Computed values

Within rev-vdW-DF2, CH3C(NH)NH2 adsorbed on the Co (0001) facet is found to have a nearest-neighbour C_ads–Co_surf distance of 2.01 angstrom, a nearest-neighbour N_ads–Co_surf distance of 1.97 angstrom, a r(C–C) within the adsorbate of 1.51 angstrom and a longest C–N bond in the adsorbed species of 1.46 angstrom.
Within r2SCAN+rVV10, CO2 adsorbed on the clean Si-Co-Si-terminated CoSi2(111) surface (molecularly adsorbed at 0.91 per nm²) is found to have a shortest interfacial C-Co bond, adsorbate C to substrate Co of 1.85 angstrom, a shortest interfacial O-Si bond, adsorbate O to substrate Si of 1.80 angstrom and a largest Δd(C-O) on adsorption of 0.145 angstrom.